When neutral V_Fe in iron platinum silicide FePtSi (space group Pnma) (Fe-rich regime) is calculated with r2SCAN, the formation enthalpy is 0.4 eV.

We ran r²SCAN+rVV10 on Ba2TiGeO6 (space group Pm-3m) and found that its compression modulus is 184 GPa.

When Mo4SiB2 (space group Cmmm) is calculated with r2SCAN, the compression modulus is 284 GPa.

We ran r2SCAN on Nb2FeAl3 (space group P63/mmc) and found that its total magnetic moment per atom is 0.0 μB/atom.

When tin monoselenide (space group Cmmm) is calculated with r²SCAN+rVV10, the mass density is 6.22 g/cc, the E_coh is 3.47 eV per atom and the D(EF) is 0.137 per eV per atom. In the lab, SnSe (Pnma) shows a density of 6.13 g/cm³ and a cohesive energy of 619 kJ/mol (heats of formation).

We ran r²SCAN+U, scaled to measurement on the thallium strontium cadmium fluoride Tl2SrCdF6 (space group Pmma) (ion: Mn2+, site: Sr) and found that its Mn²⁺ emission energy (r2SCAN+U) is 2.15 eV.

When H_i in Sc3MgSb3Te (space group P4/mmm) is calculated with r2SCAN (remark: in a cell of 16 atoms), the binding energy (BE) of one additional H atom is -0.98 eV and the relaxation volume Ω_rel of an interstitial hydrogen atom is 2.4 Å^3.

When Mg11BeSi12SbAs23 (space group P1) is calculated with r²SCANh, the calculated Eg is 1.9 eV.

When the (230) face of BeAl2SiN4 (space group Pc) is calculated with r2SCAN (remark: may be polar), the E_surf is 2.3 J m⁻².

We ran optB86b-vdW on the indium sulfide InS2 (space group C2/m) and found that its formation energy is -0.3 eV per atom.

We ran r2SCAN on Fe13Ga3 intermetallic (space group Amm2) and found that its total magnetic moment per atom is 2.1 μB/atom.

When the (100) face of CdIn2GeP4 (space group I-4) is calculated with the study of adsorption in HSE06+D4 (starting from r²SCAN+rVV10's structures), the H* adsorption energy ΔE_ads (hybrid DFT, HSE06+D4) is -0.61 eV.

We ran r2SCAN on the (011) face of thorium titanium nitride ThTiN2 (space group Pnma) and found that its E_surf is 1.8 J m⁻².

We ran HSE06 on tritin tetroxide (space group P2_1/c) and found that its cell volume per atom is 17 A^3/atom.

We ran r2SCAN on the scandium zirconium carbide ScZrC (space group P4/nmm) and found that its cell volume per atom is 17 A^3/atom.

We ran HSE06 on the barium thorium phosphide BaThP2 (space group R-3m) and found that its total magnetic moment per atom is 0.0 μB/atom.

We ran r2SCAN on τ4-FeAl3Si2 (space group Pbcn) and found that its formation energy is -0.1 eV per atom.

When Ba3IF5 (space group P4/nmm) is calculated with DD-r²SCANH with spin-orbit coupling, the DD-r2SCANH minimum direct gap minus fundamental gap is 0.00 eV.

When TeSe3O (space group P1) is calculated with HSE06, the calculated Eg is 1.9 eV.

We ran r2SCAN on the (0001) face of SnP2O6F2 (space group P-3) and found that its ionization potential is 9.0 eV.

When a neutral O vacancy in Y3BiO7 (space group Cmcm) is calculated with r2SCAN, the net moment change per monovacancy (ΔM_vac) is 0.00 μB.

We ran r2SCAN on Ag8In3 intermetallic (space group C2/m) and found that its mass density is 9.86 g/cc, its signed distance to the hull of all other phases (positive above) is 9 meV atom⁻¹, its E_coh is 2.79 eV per atom and its D(EF) is 0.27 per eV per atom.

When the thallium zinc scandium selenide TlZnScSe3 (space group P6_3mc) is calculated with HSE06, the lowest E_f (antisite pair) is 1.54 eV.

We ran r²SCAN+rVV10 on the (100) face of Pd2Pt5Bi intermetallic (space group I4/mmm) and found that its work function φ is 4.7 eV.

We ran r2SCAN on the (30-1) face of ordered In0.8Al0.2As (space group C2) and found that its ionization potential is 5.2 eV.

We ran r²SCAN+rVV10 on the copper aluminum fluoride CuAlF6 (space group R-3) and found that its formation energy is -2.8 eV per atom.

When vanadium(V) oxide (space group P4/nmm) is calculated with r²SCAN+U, the formation energy is -2.3 eV per atom. Experiment gives V2O5 (Pmmn) a formation enthalpy of -1561.5 kJ/mol, or -2.312 eV/atom.

When CuGaTeS (space group Cc) is calculated with HSE06, the total magnetic moment per atom is 0.0 μB/atom.

We ran r²SCAN+rVV10 on the cobalt tin telluride Co2Sn3Te3 (space group P2_1/c) and found that its compression modulus is 83 GPa.

We ran PBEsol on PdTl2 intermetallic (space group I4/mcm) and found that its shear modulus μ is 22 GPa and its Young's modulus is 60 GPa.

We ran r²SCANh on Zn16GaGe8Si8As31 (space group P1) and found that its total magnetic moment per atom is 0.0 μB/atom.

We ran PBEsol on In3Al3SiS8 (space group P222) and found that its calculated Eg is 0.3 eV.